Zr₂TiMo₃N₆ in P312, S_N, 1/18 substitution by r²SCAN (remark: doubtful: the cells may differ in a second way, such as a distortion that only some of them made, so their differences needn't come from the stated change) -> lattice constant a 5.149 Å, lattice constant c 5.747 Å, mean distance from the doped site to its 6 nearest neighbours 2.406 Å, change in volume per atom 3.255 %
HfAgCuIn in F4̄3m by GGA-PBEsol -> density of states within about 0.2 eV of the Fermi level 0.341 states/eV per atom, mean Fermi velocity 7.116 10⁵ m/s, shear modulus (Hill average) 37.51 GPa, Young's modulus (Hill average) 102.7 GPa, elastic constant C11 150.6 GPa, elastic constant C12 119.9 GPa